1. low-density a-InGaZnO4 (ρ = 5.53 g/cm³), Zn atom (neighbours O at 1.93, 1.96, 1.99 and 2.11 Å; H at 1.72 Å; nearest metal Ga at 2.67 Å; 1.72 Å from the defect) at interstitial H (charge 0; as H on metal; nearest metals Zn at 1.7 Å, Zn at 1.7 Å, Ga at 3.0 Å, Zn at 3.3 Å and In at 3.4 Å): LAK on r2SCAN geometries (remark: a learned potential made the glass; the structure isn't a minimum in HSE06; this form is never the stable one in HSE06) net s spin on the atom (in its PAW sphere) -0.010 electrons, net p spin on the atom (in its PAW sphere) 0.000 electrons, net d spin on the atom (in its PAW sphere) 0.085 electrons